Computed values

| Compound | Symmetry | Case | Functional | Remark | Result |
|---|---|---|---|---|---|
| monoclinic ScOF | P21/c | electrons | r²SCAN+SOC | - | Seebeck coefficient α for a doping density of 1e+18/cm³ at 300 K -685 μV/K; Seebeck coefficient α for a doping density of 1e+19/cm³ at 300 K -487 μV/K; Seebeck coefficient α for a doping density of 1e+20/cm³ at 300 K -298 μV/K; Seebeck coefficient α for a doping density of 1e+21/cm³ at 300 K -154 μV/K |
| monoclinic ordered GeTe<sub>0.8</sub>Se<sub>0.2</sub> | No. 12 | - | r²SCAN+SOC | The undoped crystal's own electrons and holes change the coefficient by 10 μV/K or more up to 10¹⁸ per cm³ at 300 K, up to 10¹⁹ at 600 K and up to 10²⁰ at 900 K, and the second set's often at heavier doping and lower temperature too. Those values hang on the gap, and on giving electrons and holes the same relaxation time. r2SCAN usually makes a gap too narrow. HSE06 gives these bands a gap of 0.28 eV | ratio of electrical conductivity to relaxation time at 300 K without doping 0.72 ×10¹⁸ per Ω m s; ratio of electrical conductivity to relaxation time at 600 K without doping 4.4 ×10¹⁸ per Ω m s; ratio of electrical conductivity to relaxation time at 900 K without doping 12 ×10¹⁸ per Ω m s |
| monoclinic BaAg<sub>2</sub>ZnF<sub>6</sub> | No. 14 | - | r²SCAN | has imaginary modes | phonon ω<sub>min</sub> (imaginary modes negative) -52 cm⁻¹; ω<sub>max</sub> 448 cm⁻¹; highest LO phonon frequency at Γ 447 cm⁻¹ |
| tetragonal Na<sub>2</sub>PdH<sub>2</sub> | No. 139 | free carriers (electrons) | r²SCAN+SOC | The undoped crystal's own electrons and holes change the coefficient by 10 μV/K or more up to 10²⁰ per cm³ at 300 K, up to 10²⁰ at 600 K and up to 10²¹ at 900 K, and the second set's often at heavier doping and lower temperature too. Those values hang on the overlap, and on giving electrons and holes the same relaxation time. r2SCAN can close a real gap. HSE06 gives these bands no gap | maximum power factor per unit relaxation time (PF/τ) at 300 K 4.8 ×10¹⁰ W/(m K² s); maximum power factor per unit relaxation time (PF/τ) at 600 K 15 ×10¹⁰ W/(m K² s); maximum power factor per unit relaxation time (PF/τ) at 900 K 30 ×10¹⁰ W/(m K² s) |
| matlockite-type PbBrF | - | - | r²SCAN | - | vibrational Helmholtz energy A<sub>vib</sub> at 50 K 20 meV per atom; vibrational Helmholtz energy A<sub>vib</sub> at 100 K 13 meV per atom; vibrational Helmholtz energy A<sub>vib</sub> at 200 K -16 meV per atom; vibrational Helmholtz energy A<sub>vib</sub> at 298 K -57 meV per atom; vibrational Helmholtz energy A<sub>vib</sub> at 600 K -225 meV per atom; vibrational Helmholtz energy A<sub>vib</sub> at 1000 K -507 meV per atom |
| tetragonal Sc<sub>3</sub>MgZn<sub>4</sub> | No. 139 | - | r²SCAN | - | a-axis resistivity at 300 K 26 uOhm cm; ρ (I ∥ c) at 300 K 23 uOhm cm |
| BeGaAlSe4 | I-4 | - | r²SCAN | - | ω<sub>max</sub> 501 cm⁻¹; highest LO phonon frequency at Γ 499 cm⁻¹; average phonon frequency 223 cm⁻¹; Θ<sub>D</sub> from the first moment of the phonon DOS 427 K; largest gap in the vibrational density of states (VDOS) 71 cm⁻¹; vibrational energy at 0 K 41.4 meV per atom |
| orthorhombic InCrO<sub>3</sub> | No. 62 | - | r²SCAN+U | - | average phonon frequency of the In atoms 159 cm⁻¹; average phonon frequency of the Cr atoms 325 cm⁻¹; average phonon frequency of the O atoms 452 cm⁻¹ |
| cubic Y<sub>3</sub>Bi<sub>5</sub>O<sub>12</sub> | No. 217 | - | HSE06 | - | ε<sub>∞</sub> 4.63; n 2.15; birefringence magnitude 0.000; R (below E<sub>g</sub>) 0.133; electronic dipole polarizability 43.3 Å³ per formula unit |
| InRhF6 | C2/m | - | r²SCAN+rVV10 | - | rms atomic displacement of indium per Cartesian direction at 0 K 0.039 Å; rms atomic displacement of rhodium per Cartesian direction at 0 K 0.034 Å; rms atomic displacement of fluorine per Cartesian direction at 0 K 0.065 Å |
| rhombohedral ordered Cr<sub>2</sub>Se<sub>1.5</sub>S<sub>1.5</sub> | No. 146 | at 300 K | r²SCAN | - | median free path of the heat carriers 63 nm; median speed of heat-carrying phonons 2.8 km/s; median heat-carrier lifetime 21 ps |
| doubly ordered perovskite NaYNiWO<sub>6</sub> | - | - | r²SCAN+U and HSE06 | - | largest longitudinal piezoelectric stress constant 0.67 C m⁻²; longitudinal piezoelectric d constant maximised over direction 3.2 pC/N; maximum shear piezoelectric response d<sub>shear</sub> 6.8 pC/N; unsigned hydrostatic piezo coefficient d<sub>h</sub> 3.1 pC/N; maximum longitudinal piezoelectric voltage coefficient 23.5 mV m/N; largest electromechanical coupling k_t² 1.3 % |
| paraelectric SbSI | - | - | r²SCAN+SOC | - | intrinsic thermopower at 900 K -462 μV/K |
| Ba2WO3F4 | Cc | electrons | HSE06+SOC | - | Seebeck coefficient α for a doping density of 1e+18/cm³ at 900 K -770 μV/K; Seebeck coefficient α for a doping density of 1e+19/cm³ at 900 K -572 μV/K; Seebeck coefficient α for a doping density of 1e+20/cm³ at 900 K -373 μV/K; Seebeck coefficient α for a doping density of 1e+21/cm³ at 900 K -169 μV/K |
| AuSbO4 | Cc | at 300 K | r²SCAN | - | intragrain lattice thermal conductivity along a for a grain size of 100 nm 5.1 W/mK; lattice thermal conductivity along the b axis within a single 100 nm grain 4.2 W/mK; κ<sub>L</sub> ∥ c (within one 100 nm grain) 8.4 W/mK |
| fresnoite-type Rb<sub>2</sub>V<sub>3</sub>O<sub>8</sub> | - | - | r²SCAN+U | - | shortest V–O distance 1.60 Å; shortest Rb–O distance 2.85 Å |